DFT results

With r2SCAN meta-GGA, we obtain for Ru(In) in InAl3P4 [No. 215] (an ordered alloy) (remark: the spin is unsure) a local moment on the Ru atom (charge -2, in its PAW sphere) of 1.59 μB. Calculations on Ru(Al) in Al7BN8 [No. 8] (an ordered alloy, on the 4b site with 4 N neighbours at a mean 1.90 Å) with r2SCAN meta-GGA (remark: the spin is unsure) yield a local moment on the Ru atom (charge +2, in its PAW sphere) of 0.63 μB, a local moment on the Ru atom (charge 0, in its PAW sphere) of 0.74 μB and a local moment on the Ru atom (charge -1, in its PAW sphere) of 1.33 μB.